{"compound": "C₁₂H₁₆Cl₂AuN₄O₂", "space_group": "P1̄, no. 2", "system": "(001)-plane biaxial strain: +1.6%", "method": "rVV10", "remark": "doubtful: the average over energy may be far from the value at the Fermi level itself, and can even change the other way", "density of states N(E) averaged over approximately EF ± 0.4 eV [states/eV per atom]": 0.074}
{"compound": "SrPdP₂O₆", "space_group": "R3, no. 146", "method": "HSE06", "remark": "doubtful: it includes the strain energy of another functional's geometry", "ΔEf [eV atom⁻¹]": -2.0}
{"compound": "TiCo₄Ga₃", "space_group": "Pmmm, no. 47", "method": "MACE-MPA-0 (machine-learned potential)", "mean atomic volume [Å3/atom]": 12}
{"compound": "LaMnNP", "space_group": "P4/nmm, no. 129", "system": "antiferromagnetic order between adjacent (110) planes", "method": "PBEsol", "magnetic moment [μB per atom]": 0.0}
{"compound": "Li₂ZnSi", "space_group": "F4̄3m, no. 216", "method": "RPA@r2SCAN", "ΔEf [eV atom⁻¹]": -0.3}
{"compound": "TiSn₂Te₆", "space_group": "R3̄, no. 148", "method": "LDA", "remark": "doubtful: it includes the strain energy of another functional's geometry", "ΔEf [eV atom⁻¹]": -0.3}
{"compound": "Pb3Zn2S5", "space_group": "I-4m2", "method": "MACE-MPA-0 (machine-learned potential)", "remark": "without LO-TO splitting", "highest phonon wavenumber at q = 0 (without LO–TO splitting) [cm^-1]": 249}
{"compound": "Sn₂TiS₃Te₃", "space_group": "P3m1, no. 156", "method": "mBEEF", "remark": "doubtful: it includes the strain energy of another functional's geometry", "ΔEf [eV atom⁻¹]": -0.5}
{"compound": "ordered Rb₀.₅K₀.₅Br₀.₅I₀.₅", "space_group": "P4/mmm, no. 123", "method": "PET-OMat-S+D3(BJ) (machine-learned potential)", "Hill shear modulus [GPa]": 6.41, "modulus of elasticity (Hill average) [GPa]": 16.54, "elastic tensor component C11 [GPa]": 22.20, "elastic tensor component C12 [GPa]": 15.04, "elastic tensor component C13 [GPa]": 3.00, "elastic tensor component C33 [GPa]": 32.24}
{"compound": "NaTiPO5", "space_group": "C2/c", "method": "PBEsol", "computed bandgap [eV]": 3.0}
{"compound": "CoAg₃Sn₄", "space_group": "P3̄m1, no. 164", "method": "BLYP", "density of states N(E) averaged over approximately EF ± 0.2 eV [states/eV per atom]": 0.440}
{"compound": "TiSn₃SSe₇", "space_group": "Pm, no. 6", "system": "(001)-plane biaxial strain: -1.6%", "method": "r2SCAN+rVV10", "density of states N(E) averaged over approximately EF ± 0.4 eV [states/eV per atom]": 0.258, "strain energy Es [meV atom⁻¹]": 4.983, "half-trace of the in-plane stress tensor (compression negative) [GPa]": -2.070}